FeAgS$_{2}$O$_{8}$ (space group C2/m, monoclinic), neutral O self-interstitial ($\mathrm{O_{i}}$), 36-atom host supercell
functional: HISS
remark: not the ground state
theoretical largest spacing between adjacent energy levels near the Fermi level: 3.618 eV
theoretical energy gap between occupied and unoccupied states: 3.618 eV
total magnetic moment per cell: 15 Bohr magnetons
highest spin moment of any atom: 4.278 Bohr magnetons

Ti$_{3}$Hf$_{3}$GeSi$_{2}$ (space group P-62m, hexagonal), (10-10) facet, 18.1-Å-thick slab
functional: r2SCAN+D3(BJ)-ATM
electron work function: 3.89 eV

CuAu$_{3}$Ba$_{2}$ (space group Fmmm, orthorhombic), neutral Cu on the Au site ($\mathrm{Cu_{Au}}$) (site 1 of 2), 36-atom host supercell
functional: DFT (r2SCAN)
average displacement of first-nearest-neighbor atoms away from the defect site: -0.164 angstrom
maximum displacement of a host atom from its unrelaxed position: 0.171 angstrom

ordered Cd$_{0.75}$Zn$_{0.25}$Se$_{0.75}$Te$_{0.25}$ (space group Cm, monoclinic), (010) facet, 4.3-Å-thick slab
functional: HISS
ionization potential (IP): 6.67 eV

CoTa$_{5}$ (space group C2/m, monoclinic)
functional: DFT-PBEsol
separation of the closest pair of atoms: 2.723 angstrom

Sr2PdAg (space group Fm-3m), (110) surface, 7.9 Å film
functional: hybrid DFT (HSE06)
remark: doubtful: it includes the strain energy of another functional's geometry
surface energy σ: 0.51 J/m2

La9ScSn2 (space group P4/mmm), neutral H interstitial, 24-atom cell, from the pure elements
functional: DFT-PBEsol
ΔE$_{f}$: -0.91 eV

Ti$_{2}$NAs (space group P6$_{3}$/mmc, hexagonal), Bi atom occupying a Ti lattice site ($\mathrm{Bi_{Ti}}$), 1 out of 16
functional: DFT (r2SCAN)
ΔE$_{sub}$: 7.29 eV

L12 trinickel silicide, Au atom occupying a Si lattice site ($\mathrm{Au_{Si}}$), 1 out of 8
functional: DFT (r2SCAN)
ΔE$_{sub}$: 2.99 eV

stannic sulfide (SnS$_{2}$) (space group R-3m, rhombohedral), vanadium atom occupying a Sn lattice site (site 2 of 2), 1 out of 12
functional: rVV10
ΔE$_{sub}$: -0.78 eV

NiPtIr$_{2}$La$_{6}$ (space group R3, rhombohedral)
functional: r2SCAN+SOC
DOS near E$_{F}$ (about ±0.4 eV): 0.749 states/eV per atom

InCu$_{3}$Ag$_{2}$ (space group Cm, monoclinic), (010) facet, 6.1-Å-thick slab
functional: DFT-PBEsol
electron work function: 4.29 eV